r²SCAN gives Y2MgGeC [P4/mmm] a principal component of the electric field gradient at the yttrium site of -23.8 ×10²¹ V/m², an electric field gradient asymmetry η at the yttrium nucleus of 0.04, a principal component of the electric field gradient at the magnesium site of -5.52 ×10²¹ V/m², an electric field gradient asymmetry η at the magnesium nucleus of 0.00, an unsigned quadrupole coupling constant (QCC) of Mg of 26.5 MHz and a highest ν_NQR(Mg) of 7.96 MHz. r²SCAN predicts that Pd5Pt6Al [Cmmm] has a principal component of the electric field gradient at the aluminum site of 0.35 ×10²¹ V/m², an electric field gradient asymmetry η at the aluminum nucleus of 0.94, an unsigned quadrupole coupling constant (QCC) of Al of 1.25 MHz and a highest ν_NQR(Al) of 0.334 MHz. r2SCAN+U gives FePdPt2O6 [Cmmm] a principal component of the electric field gradient at the iron site of 16.4 ×10²¹ V/m² and an electric field gradient asymmetry η at the iron nucleus of 0.42. r2SCAN+rVV10 gives CmI2Cl [C2/m] a principal component of the electric field gradient at the iodine site of -14.1 ×10²¹ V/m², an electric field gradient asymmetry η at the iodine nucleus of 0.11, an unsigned quadrupole coupling constant (QCC) of I of 234 MHz, a highest ν_NQR(I) of 70.0 MHz, a principal component of the electric field gradient at the chlorine site of -3.78 ×10²¹ V/m² and an electric field gradient asymmetry η at the chlorine nucleus of 0.54. r²SCAN predicts that Gd2CBr [P63/mmc] has a principal component of the electric field gradient at the bromine site of 9.26 ×10²¹ V/m², an electric field gradient asymmetry η at the bromine nucleus of 0.00, an unsigned quadrupole coupling constant (QCC) of Br of 69.1 MHz and a highest ν_NQR(Br) of 34.6 MHz. r²SCAN predicts that LaCeMn2Sb2O2 [P4mm] has a principal component of the electric field gradient at the lanthanum site of 10.8 ×10²¹ V/m², an electric field gradient asymmetry η at the lanthanum nucleus of 0.12, an unsigned quadrupole coupling constant (QCC) of La of 54.0 MHz, a highest ν_NQR(La) of 11.6 MHz, a principal component of the electric field gradient at the manganese site of 1.12 ×10²¹ V/m² and an electric field gradient asymmetry η at the manganese nucleus of 0.12. r²SCAN predicts that CaNiPaS4 [P21/m] has a principal component of the electric field gradient at the calcium site of -1.33 ×10²¹ V/m², an electric field gradient asymmetry η at the calcium nucleus of 0.37, an unsigned quadrupole coupling constant (QCC) of Ca of 1.31 MHz, a highest ν_NQR(Ca) of 0.277 MHz, a principal component of the electric field gradient at the nickel site of -6.47 ×10²¹ V/m² and an electric field gradient asymmetry η at the nickel nucleus of 0.47. r2SCAN+rVV10 predicts that NaScIn2Br6 [R3] has a principal component of the electric field gradient at the sodium site of 0.23 ×10²¹ V/m², an electric field gradient asymmetry η at the sodium nucleus of 0.00, an unsigned quadrupole coupling constant (QCC) of Na of 0.576 MHz, a highest ν_NQR(Na) of 0.288 MHz, a principal component of the electric field gradient at the scandium site of 0.29 ×10²¹ V/m² and an electric field gradient asymmetry η at the scandium nucleus of 0.00. r²SCAN predicts that Sr3YbRhO6 [R-3c] has a principal component of the electric field gradient at the oxygen site of 8.02 ×10²¹ V/m², an electric field gradient asymmetry η at the oxygen nucleus of 0.11, an unsigned quadrupole coupling constant (QCC) of O of 4.96 MHz and a highest ν_NQR(O) of 1.48 MHz. r²SCAN gives NiMo3S4 [P-1] a principal component of the electric field gradient at the nickel site of -6.08 ×10²¹ V/m², an electric field gradient asymmetry η at the nickel nucleus of 0.52, an unsigned quadrupole coupling constant (QCC) of Ni of 23.8 MHz and a highest ν_NQR(Ni) of 12.4 MHz. r²SCAN gives BaSbF5 [Pbcm] a principal component of the electric field gradient at the barium site of 2.33 ×10²¹ V/m², an electric field gradient asymmetry η at the barium nucleus of 0.71, an unsigned quadrupole coupling constant (QCC) of Ba of 13.3 MHz, a highest ν_NQR(Ba) of 7.19 MHz, a principal component of the electric field gradient at the antimony site of -30.3 ×10²¹ V/m² and an electric field gradient asymmetry η at the antimony nucleus of 0.17. r2SCAN+rVV10 gives Rb3Mg2I2Br5 [I4/mmm] a principal component of the electric field gradient at the magnesium site of -0.137 ×10²¹ V/m², an electric field gradient asymmetry η at the magnesium nucleus of 0.00, an unsigned quadrupole coupling constant (QCC) of Mg of 0.660 MHz, a highest ν_NQR(Mg) of 0.198 MHz, a principal component of the electric field gradient at the iodine site of 15.8 ×10²¹ V/m² and an electric field gradient asymmetry η at the iodine nucleus of 0.00.